Computed values

NbS3SeW in Pm, neutral missing selenium atom, 36-atom supercell, elemental reference states by r2SCAN+D3(BJ) => defect formation energy 2.78 eV
Na2RuF6 in P-31m, neutral F vacancy, 27-atom cell, from the pure elements by r²SCAN (remark: doubtful: the reference from which the result counts may be unsound) => defect formation energy 3.74 eV
Ca2PdRhSn4 in Amm2, neutral calcium-on-rhodium antisite, 32-atom supercell, elemental reference states by HSE (remark: doubtful: it includes the strain energy of another functional's geometry) => defect formation energy 2.66 eV
Al2AsIn2Sb3 in P1, neutral antimony-on-arsenic antisite, 32-atom supercell, elemental reference states by r2SCAN+D4 (remark: doubtful: it includes the strain energy of another functional's geometry) => defect formation energy 0.29 eV
S10Sn3Zr2 in P-3m1, neutral sulfur-on-tin antisite (site 2 of 2), 45-atom supercell, elemental reference states by DFT-LDA (remark: doubtful: it includes the strain energy of another functional's geometry) => defect formation energy 2.40 eV
CaHK3O8P2 in C2/m, neutral missing oxygen atom (3-fold site), 30-atom supercell, elemental reference states by r²SCAN => defect formation energy 5.06 eV
H2Ti6O13 in C2/m, neutral O vacancy (site 4 of 7), 42-atom cell, from the pure elements by r²SCAN => defect formation energy 5.63 eV
Ag4Al8CaSi in P4mm, neutral silicon-on-silver antisite (site 2 of 4), 28-atom supercell, elemental reference states by r²SCAN => defect formation energy 0.23 eV